DFT results

Calculations on γ-P3N5 (under uniaxial strain of -3.6% in the [001] direction) with HSE06@PBE yield a computed direct gap E_g,dir of 4.729 eV.
With PBEsol, we obtain for Li2PbTiO4 [I-4m2] (P = 4 GPa) a V/N of 12 Å³ per atom.